vertical SrFI/zirconium triselenide heterostructure of monolayers by r2SCAN+rVV10 -> binding energy 11.5 meV/Å², spacing 3.71 Å, interface dipole -0.0316 eV
rhombohedral strontium nitride bromide (10-14)/cubic barium stannate (110) heterojunction by r2SCAN+rVV10 with HSE06 band edges -> valence offset (film less substrate) 2.50 eV, conduction offset (film less substrate) 2.80 eV
hexagonal Ti₂AlC(0001) on cubic MgSe₂(100) by r2SCAN+rVV10 (remark: this method failed a lab check: work of separation) -> work of separation 3.59 J/m²
ε-ZnO₂H₂(001) on orthorhombic magnesium orthosilicate (010) by r2SCAN+rVV10 -> work of separation 2.33 J/m², shortest distance across 1.72 Å, interface dipole 0.670 eV
monoclinic neodymium diselenide (100)/tetragonal CZTSe(001) heterojunction by r2SCAN+rVV10 with HSE06 band edges (remark: 4f levels left out) -> valence offset (film less substrate) -0.0210 eV, conduction offset (film less substrate) -0.340 eV
PtTeSe on HfNCl by r2SCAN+rVV10 with HSE06 band edges (remark: this method failed a lab check: barrier for holes) -> hole barrier from the lower sheet into the upper -1.80 eV
cubic rubidium calcium fluoride (100)/rhombohedral SnSb₂Te₄(0001) heterojunction by r2SCAN+rVV10 with HSE06 band edges -> valence offset (film less substrate) -3.59 eV, conduction offset (film less substrate) 4.91 eV
aluminum phosphide (110) with a holmium overlayer by r2SCAN meta-GGA -> interface energy -1.18 J/m²
Ta₀.₇La₀.₃O₁.₃₄N₀.₅₇/4H-SiC stack by dielectric-dependent PBE0 (remark: a learned potential made the glass) -> computed insulator gap 4.03 eV
cubic titanium nitride (100) on cubic CsHgF₃(100) by r2SCAN+rVV10 (remark: this method failed a lab check: work of separation) -> work of separation 3.03 J/m²
P21/m Ta2Se3(10-1) on Im-3m Mo(100) by r2SCAN+rVV10 -> work of separation 2.03 J/m², shortest distance across 2.48 Å, contact potential 0.619 eV
β-Ba₂TiO₄(10-1)/cubic gallium antimonide (110) heterojunction by r2SCAN+rVV10 with HSE06 band edges -> valence offset (film less substrate) -3.55 eV, conduction offset (film less substrate) 1.60 eV
orthorhombic lanthanum indate (110) on columbite calcium metaniobate (100) by r2SCAN+rVV10 -> work of separation 1.58 J/m², shortest distance across 2.27 Å, interface dipole 1.24 eV
TcTi gate on hafnium oxide by r2SCAN meta-GGA (remark: a learned potential made the glass) -> work function of the parted electrode 3.82 eV, unrelaxed work of separation 3.24 J/m²
rhombohedral nickel subsulfide (10-11) on fluorite calcium fluoride (110) by r2SCAN+rVV10 -> shortest distance across 2.08 Å, interface dipole 1.29 eV
cubic TiPtGe(100)/cubic barium magnesium tungstate (100) heterojunction, lattice match 2 by r2SCAN+rVV10 with HSE06 band edges -> valence offset (film less substrate) 2.69 eV, conduction offset (film less substrate) -0.0928 eV
MoSi2-type TaNi₂(001) on tin selenide (010) (Cmcm) by r2SCAN+rVV10 -> shortest distance across 2.57 Å, interface dipole 1.09 eV
trigonal praseodymium(III) oxide (0001)/wurtz-stannite AgCd₂GaS₄(010) heterojunction by r2SCAN+rVV10 with HSE06 band edges (remark: 4f levels left out) -> valence offset (film less substrate) -0.934 eV, conduction offset (film less substrate) 2.04 eV
zinc-blende aluminum antimonide (110) on orthorhombic lithium triborate (100), lattice match 2 by r2SCAN+rVV10 -> work of separation 0.531 J/m², shortest distance across 1.79 Å, interface dipole 0.594 eV
aluminum antimonide (001) with a C₄₉-TiSi₂ overlayer by r2SCAN meta-GGA -> interface energy 1.15 J/m²
LaOCl on GaGeTe by r2SCAN+rVV10 -> binding energy 11.1 meV/Å², spacing 3.58 Å, interface dipole -0.0568 eV
I-42d CuGaSe2(101) on P-4m2 AlInAs2(100) [zincblende (110)] by r2SCAN+rVV10 with HSE06 band edges -> valence offset (film less substrate) -0.0281 eV, conduction offset (film less substrate) -0.0623 eV
Imma Zn2SnO4(101) [spinel (111)] on P63mc ZnO(10-10) by r2SCAN+rVV10 with HSE06 band edges -> valence offset (film less substrate) -0.155 eV, conduction offset (film less substrate) 0.139 eV
P63/mmc PtSn(10-10) on P-421c Pd4Se(100) by r2SCAN+rVV10 -> work of separation 2.94 J/m², shortest distance across 2.51 Å, contact potential -0.317 eV
cubic Mg₃NF₃(100) on orthorhombic LaOS(201) by r2SCAN+rVV10 -> work of separation 0.882 J/m², shortest distance across 1.98 Å, interface dipole -0.729 eV
vertical In2Se3-tet/tungsten ditelluride heterostructure of monolayers by r2SCAN+rVV10 with HSE06 band edges (remark: this method failed a lab check: barrier for holes) -> hole barrier from the lower sheet into the upper 0.710 eV
LaOCl on SnSe2 by r2SCAN+rVV10 with HSE06 band edges (remark: this method failed a lab check: barrier for holes) -> hole barrier from the lower sheet into the upper 1.57 eV
rhombohedral alumina(01-12) on orthorhombic barium iodide (001), lattice match 2 by r2SCAN+rVV10 -> work of separation 0.567 J/m², shortest distance across 2.70 Å, interface dipole 0.443 eV
tantalum nitride (10-10) (P-6m2) on cubic antiperovskite Ca₃PN(100) by r2SCAN+rVV10 (remark: this method failed a lab check: work of separation) -> work of separation 1.65 J/m²
cubic silicon(111) on orthorhombic yttrium fluoride (101) by r2SCAN+rVV10 -> shortest distance across 1.74 Å
zinc-blende zinc telluride (100)/orthorhombic La₄O₄Se₃(100) heterojunction by r2SCAN+rVV10 with HSE06 band edges -> valence offset (film less substrate) 1.17 eV, conduction offset (film less substrate) 0.971 eV
rhombohedral GST124(0001) on tetragonal CuBSe₂(110) by r2SCAN+rVV10 -> work of separation 0.262 J/m², shortest distance across 3.48 Å, interface dipole 0.0472 eV